Formula & Case & Functional & Remark & min. nonbonded d(C···Zn), C in adsorbate, Zn in surface [Å] & Largest change in C-O bond length on adsorption [Å] \\
\hline
CO adsorbed on the hydroxylated (10$\bar{1}$0) surface of wurtzite ZnO carrying 3.0 terminal OH, 3.0 bridging OH and 3.0 H$_{2}$O per nm² & undissociated, 0.75 molecules/nm² & r²SCAN+rVV10 & at best metastable, as a reacted form is lower in r2SCAN+rVV10 & 3.23 & 0.000 \\